compound  symmetry  functional  average distance from the Lu site to its 5 nearest neighbors [Å]
Lu$_6$Se$_5$  C2/m  GGA-PBEsol  2.770